Simulation summary

Formula & Space group & System & Method & Result \\
\hline
Ru3Cu2Al5 & No. 123 & - & PBEsol & lowest optical phonon frequency at Γ (imaginary shown as negative) 82.01 1/cm; basal-plane resistivity due to electron-phonon scattering at 300 K 10.07 uOhm cm; 300 K lattice-scattering resistivity along c 22.21 uOhm cm; λ 0.317; electronic MFP λe (T = 300 K) 9.340 nm \\
SrVF6 & No. 166 & on the lattice of BaVF6 & SevenNet-0 (machine-learned potential) & lowest optical phonon frequency at Γ (imaginary shown as negative) -74.97 1/cm \\
SrCa2Ga4 & Immm & - & HSE06 & lowest optical phonon frequency at Γ (imaginary shown as negative) 69.26 1/cm \\
TlPd5As & No. 123 & on the lattice of CdPd5As & r2SCAN & lowest optical phonon frequency at Γ (imaginary shown as negative) 82.42 1/cm \\